Simulation summary

| compound | space group | case | functional | result |
|---|---|---|---|---|
| corundum-type Ga2O3 | - | biaxially strained by -1.2% in the (0001) plane | PBEsol | ΔE vs. the undeformed cell 4.122 meV per atom; half-trace of the in-plane stress tensor (compression negative) -5.726 GPa |
| Ba2TiSnO6 | P4/mmm | -1% biaxial strain in the (001) plane | MACE-MPA-0 (machine-learned potential) | ΔE vs. the undeformed cell 2.530 meV per atom; half-trace of the in-plane stress tensor (compression negative) -3.004 GPa |
| NiHg4 | Im-3m | at 1.5 GPa | PBEsol | lowest zone-center optical phonon frequency (negative if imaginary) 34.35 cm⁻¹ |
| SiSn | P63mc | at 2 GPa | HSE06@PBE | calculated energy band gap 1.00 eV |